Relaxed structures from a DFT study of ZrCl4 adsorbed on graphite(0001)

They can include metastable forms and reference structures, such as a clean host or a free molecule. Learned potentials proposed many of the starting structures, and made any amorphous part.

A slab (C150Cl4Zr), relaxed in r2SCAN+rVV10 with the first 100 atoms held:
155
Lattice="12.2736 0 0 -6.1368 10.6293 0 0 0 28" pbc="T T F"
C 0 0 5
C 2.455 0 5
C 4.909 0 5
C 7.364 0 5
C 9.819 0 5
C 0 1.417 5
C 2.455 1.417 5
C 4.909 1.417 5
C 7.364 1.417 5
C 9.819 1.417 5
C -1.227 2.126 5
C 1.227 2.126 5
C 3.682 2.126 5
C 6.137 2.126 5
C 8.591 2.126 5
C -1.227 3.543 5
C 1.227 3.543 5
C 3.682 3.543 5
C 6.137 3.543 5
C 8.591 3.543 5
C -2.455 4.252 5
C 0 4.252 5
C 2.455 4.252 5
C 4.909 4.252 5
C 7.364 4.252 5
C -2.455 5.669 5
C 0 5.669 5
C 2.455 5.669 5
C 4.909 5.669 5
C 7.364 5.669 5
C -3.682 6.378 5
C -1.227 6.378 5
C 1.227 6.378 5
C 3.682 6.378 5
C 6.137 6.378 5
C -3.682 7.795 5
C -1.227 7.795 5
C 1.227 7.795 5
C 3.682 7.795 5
C 6.137 7.795 5
C -4.909 8.503 5
C -2.455 8.503 5
C 0 8.503 5
C 2.455 8.503 5
C 4.909 8.503 5
C -4.909 9.921 5
C -2.455 9.921 5
C 0 9.921 5
C 2.455 9.921 5
C 4.909 9.921 5
C 0 0 8.342
C 2.455 0 8.342
C 4.909 0 8.342
C 7.364 0 8.342
C 9.819 0 8.342
C 1.227 0.709 8.342
C 3.682 0.709 8.342
C 6.137 0.709 8.342
C 8.591 0.709 8.342
C 11.046 0.709 8.342
C -1.227 2.126 8.342
C 1.227 2.126 8.342
C 3.682 2.126 8.342
C 6.137 2.126 8.342
C 8.591 2.126 8.342
C 0 2.834 8.342
C 2.455 2.834 8.342
C 4.909 2.834 8.342
C 7.364 2.834 8.342
C 9.819 2.834 8.342
C -2.455 4.252 8.342
C 0 4.252 8.342
C 2.455 4.252 8.342
C 4.909 4.252 8.342
C 7.364 4.252 8.342
C -1.227 4.96 8.342
C 1.227 4.96 8.342
C 3.682 4.96 8.342
C 6.137 4.96 8.342
C 8.591 4.96 8.342
C -3.682 6.378 8.342
C -1.227 6.378 8.342
C 1.227 6.378 8.342
C 3.682 6.378 8.342
C 6.137 6.378 8.342
C -2.455 7.086 8.342
C 0 7.086 8.342
C 2.455 7.086 8.342
C 4.909 7.086 8.342
C 7.364 7.086 8.342
C -4.909 8.503 8.342
C -2.455 8.503 8.342
C 0 8.503 8.342
C 2.455 8.503 8.342
C 4.909 8.503 8.342
C -3.682 9.212 8.342
C -1.227 9.212 8.342
C 1.227 9.212 8.342
C 3.682 9.212 8.342
C 6.137 9.212 8.342
C 0.083 1.377 11.691
C 2.537 1.376 11.685
C 4.992 1.376 11.7
C 7.447 1.376 11.7
C 9.901 1.376 11.682
C -1.145 2.085 11.684
C 1.31 2.085 11.688
C 3.764 2.084 11.695
C 6.219 2.084 11.703
C 8.674 2.084 11.693
C -1.145 3.501 11.695
C 1.31 3.502 11.697
C 3.765 3.502 11.701
C 6.219 3.502 11.703
C 8.674 3.502 11.7
C -2.372 4.21 11.7
C 0.083 4.21 11.701
C 2.537 4.21 11.701
C 4.992 4.21 11.703
C 7.447 4.21 11.703
C -2.372 5.627 11.704
C 0.083 5.627 11.707
C 2.537 5.627 11.704
C 4.992 5.628 11.7
C 7.447 5.628 11.701
C -3.599 6.336 11.702
C -1.145 6.336 11.707
C 1.31 6.336 11.707
C 3.765 6.336 11.7
C 6.219 6.336 11.695
C -3.6 7.753 11.698
C -1.145 7.753 11.707
C 1.31 7.753 11.707
C 3.765 7.753 11.695
C 6.219 7.753 11.684
C -4.827 8.461 11.689
C -2.372 8.462 11.702
C 0.083 8.462 11.707
C 2.537 8.462 11.701
C 4.992 8.461 11.685
C -4.826 9.879 11.692
C -2.372 9.879 11.696
C 0.083 9.879 11.704
C 2.537 9.879 11.696
C 4.991 9.879 11.69
C -6.054 10.588 11.697
C -3.599 10.588 11.687
C -1.145 10.588 11.701
C 1.31 10.588 11.701
C 3.764 10.588 11.687
Cl 2.022 0.906 15.004
Cl 10.471 1.23 15.003
Cl 5.967 8.385 15.005
Zr 6.153 10.594 15.714
Cl 6.155 10.593 18.036

A slab (C150Cl4Zr), relaxed in r2SCAN+rVV10 with the first 100 atoms held:
155
Lattice="12.2736 0 0 -6.1368 10.6293 0 0 0 28" pbc="T T F"
C 0 0 5
C 2.455 0 5
C 4.909 0 5
C 7.364 0 5
C 9.819 0 5
C 0 1.417 5
C 2.455 1.417 5
C 4.909 1.417 5
C 7.364 1.417 5
C 9.819 1.417 5
C -1.227 2.126 5
C 1.227 2.126 5
C 3.682 2.126 5
C 6.137 2.126 5
C 8.591 2.126 5
C -1.227 3.543 5
C 1.227 3.543 5
C 3.682 3.543 5
C 6.137 3.543 5
C 8.591 3.543 5
C -2.455 4.252 5
C 0 4.252 5
C 2.455 4.252 5
C 4.909 4.252 5
C 7.364 4.252 5
C -2.455 5.669 5
C 0 5.669 5
C 2.455 5.669 5
C 4.909 5.669 5
C 7.364 5.669 5
C -3.682 6.378 5
C -1.227 6.378 5
C 1.227 6.378 5
C 3.682 6.378 5
C 6.137 6.378 5
C -3.682 7.795 5
C -1.227 7.795 5
C 1.227 7.795 5
C 3.682 7.795 5
C 6.137 7.795 5
C -4.909 8.503 5
C -2.455 8.503 5
C 0 8.503 5
C 2.455 8.503 5
C 4.909 8.503 5
C -4.909 9.921 5
C -2.455 9.921 5
C 0 9.921 5
C 2.455 9.921 5
C 4.909 9.921 5
C 0 0 8.342
C 2.455 0 8.342
C 4.909 0 8.342
C 7.364 0 8.342
C 9.819 0 8.342
C 1.227 0.709 8.342
C 3.682 0.709 8.342
C 6.137 0.709 8.342
C 8.591 0.709 8.342
C 11.046 0.709 8.342
C -1.227 2.126 8.342
C 1.227 2.126 8.342
C 3.682 2.126 8.342
C 6.137 2.126 8.342
C 8.591 2.126 8.342
C 0 2.834 8.342
C 2.455 2.834 8.342
C 4.909 2.834 8.342
C 7.364 2.834 8.342
C 9.819 2.834 8.342
C -2.455 4.252 8.342
C 0 4.252 8.342
C 2.455 4.252 8.342
C 4.909 4.252 8.342
C 7.364 4.252 8.342
C -1.227 4.96 8.342
C 1.227 4.96 8.342
C 3.682 4.96 8.342
C 6.137 4.96 8.342
C 8.591 4.96 8.342
C -3.682 6.378 8.342
C -1.227 6.378 8.342
C 1.227 6.378 8.342
C 3.682 6.378 8.342
C 6.137 6.378 8.342
C -2.455 7.086 8.342
C 0 7.086 8.342
C 2.455 7.086 8.342
C 4.909 7.086 8.342
C 7.364 7.086 8.342
C -4.909 8.503 8.342
C -2.455 8.503 8.342
C 0 8.503 8.342
C 2.455 8.503 8.342
C 4.909 8.503 8.342
C -3.682 9.212 8.342
C -1.227 9.212 8.342
C 1.227 9.212 8.342
C 3.682 9.212 8.342
C 6.137 9.212 8.342
C 0.068 1.345 11.694
C 2.523 1.345 11.699
C 4.977 1.345 11.71
C 7.432 1.345 11.722
C 9.887 1.345 11.715
C -1.159 2.053 11.707
C 1.295 2.053 11.7
C 3.751 2.053 11.7
C 6.205 2.053 11.718
C 8.66 2.053 11.721
C -1.159 3.47 11.716
C 1.296 3.47 11.712
C 3.751 3.47 11.71
C 6.205 3.47 11.72
C 8.66 3.47 11.722
C -2.386 4.179 11.721
C 0.068 4.179 11.717
C 2.523 4.179 11.715
C 4.978 4.179 11.717
C 7.433 4.179 11.722
C -2.386 5.596 11.721
C 0.068 5.596 11.722
C 2.523 5.596 11.722
C 4.978 5.596 11.721
C 7.433 5.596 11.721
C -3.614 6.305 11.718
C -1.159 6.305 11.722
C 1.296 6.305 11.724
C 3.751 6.305 11.722
C 6.205 6.305 11.72
C -3.614 7.722 11.711
C -1.159 7.722 11.72
C 1.296 7.722 11.725
C 3.751 7.722 11.722
C 6.205 7.722 11.715
C -4.841 8.43 11.709
C -2.386 8.431 11.712
C 0.068 8.431 11.724
C 2.523 8.431 11.723
C 4.978 8.431 11.716
C -4.842 9.848 11.704
C -2.386 9.848 11.712
C 0.068 9.848 11.723
C 2.523 9.848 11.722
C 4.978 9.848 11.707
C -6.069 10.557 11.695
C -3.614 10.557 11.707
C -1.159 10.557 11.716
C 1.296 10.557 11.723
C 3.751 10.557 11.715
Cl -0.082 0.735 15.063
Cl 3.593 1.807 15.083
Cl -3.449 8.72 15.063
Zr 2.062 0.207 15.795
Cl 2.052 0.198 18.116

A slab (C150Cl4Zr), relaxed in r2SCAN+rVV10 with the first 100 atoms held:
155
Lattice="12.2736 0 0 -6.1368 10.6293 0 0 0 28" pbc="T T F"
C 0 0 5
C 2.455 0 5
C 4.909 0 5
C 7.364 0 5
C 9.819 0 5
C 0 1.417 5
C 2.455 1.417 5
C 4.909 1.417 5
C 7.364 1.417 5
C 9.819 1.417 5
C -1.227 2.126 5
C 1.227 2.126 5
C 3.682 2.126 5
C 6.137 2.126 5
C 8.591 2.126 5
C -1.227 3.543 5
C 1.227 3.543 5
C 3.682 3.543 5
C 6.137 3.543 5
C 8.591 3.543 5
C -2.455 4.252 5
C 0 4.252 5
C 2.455 4.252 5
C 4.909 4.252 5
C 7.364 4.252 5
C -2.455 5.669 5
C 0 5.669 5
C 2.455 5.669 5
C 4.909 5.669 5
C 7.364 5.669 5
C -3.682 6.378 5
C -1.227 6.378 5
C 1.227 6.378 5
C 3.682 6.378 5
C 6.137 6.378 5
C -3.682 7.795 5
C -1.227 7.795 5
C 1.227 7.795 5
C 3.682 7.795 5
C 6.137 7.795 5
C -4.909 8.503 5
C -2.455 8.503 5
C 0 8.503 5
C 2.455 8.503 5
C 4.909 8.503 5
C -4.909 9.921 5
C -2.455 9.921 5
C 0 9.921 5
C 2.455 9.921 5
C 4.909 9.921 5
C 0 0 8.342
C 2.455 0 8.342
C 4.909 0 8.342
C 7.364 0 8.342
C 9.819 0 8.342
C 1.227 0.709 8.342
C 3.682 0.709 8.342
C 6.137 0.709 8.342
C 8.591 0.709 8.342
C 11.046 0.709 8.342
C -1.227 2.126 8.342
C 1.227 2.126 8.342
C 3.682 2.126 8.342
C 6.137 2.126 8.342
C 8.591 2.126 8.342
C 0 2.834 8.342
C 2.455 2.834 8.342
C 4.909 2.834 8.342
C 7.364 2.834 8.342
C 9.819 2.834 8.342
C -2.455 4.252 8.342
C 0 4.252 8.342
C 2.455 4.252 8.342
C 4.909 4.252 8.342
C 7.364 4.252 8.342
C -1.227 4.96 8.342
C 1.227 4.96 8.342
C 3.682 4.96 8.342
C 6.137 4.96 8.342
C 8.591 4.96 8.342
C -3.682 6.378 8.342
C -1.227 6.378 8.342
C 1.227 6.378 8.342
C 3.682 6.378 8.342
C 6.137 6.378 8.342
C -2.455 7.086 8.342
C 0 7.086 8.342
C 2.455 7.086 8.342
C 4.909 7.086 8.342
C 7.364 7.086 8.342
C -4.909 8.503 8.342
C -2.455 8.503 8.342
C 0 8.503 8.342
C 2.455 8.503 8.342
C 4.909 8.503 8.342
C -3.682 9.212 8.342
C -1.227 9.212 8.342
C 1.227 9.212 8.342
C 3.682 9.212 8.342
C 6.137 9.212 8.342
C 0.074 1.381 11.677
C 2.529 1.38 11.688
C 4.983 1.38 11.701
C 7.438 1.38 11.701
C 9.893 1.38 11.686
C -1.153 2.089 11.686
C 1.301 2.089 11.688
C 3.756 2.089 11.699
C 6.211 2.089 11.704
C 8.665 2.089 11.698
C -1.154 3.506 11.698
C 1.301 3.506 11.699
C 3.756 3.506 11.701
C 6.21 3.506 11.702
C 8.665 3.506 11.701
C -2.381 4.215 11.701
C 0.074 4.215 11.701
C 2.528 4.215 11.701
C 4.983 4.215 11.699
C 7.438 4.215 11.7
C -2.381 5.632 11.7
C 0.074 5.632 11.704
C 2.529 5.632 11.698
C 4.983 5.632 11.688
C 7.438 5.632 11.69
C -3.608 6.34 11.69
C -1.154 6.341 11.702
C 1.301 6.341 11.701
C 3.756 6.341 11.687
C 6.211 6.34 11.679
C -3.608 7.758 11.678
C -1.154 7.758 11.699
C 1.301 7.758 11.699
C 3.756 7.758 11.675
C 6.211 7.758 11.661
C -4.836 8.466 11.66
C -2.381 8.466 11.688
C 0.074 8.466 11.701
C 2.529 8.466 11.688
C 4.983 8.466 11.659
C -4.835 9.884 11.659
C -2.381 9.884 11.687
C 0.074 9.884 11.701
C 2.529 9.884 11.688
C 4.983 9.883 11.66
C -6.063 10.592 11.66
C -3.608 10.592 11.675
C -1.154 10.592 11.698
C 1.301 10.592 11.699
C 3.755 10.592 11.676
Cl 11.171 0.552 15.024
Cl 5.02 7.357 15.026
Cl -3.937 9.254 15.023
Zr 6.13 9.266 15.755
Cl 6.131 9.27 18.075
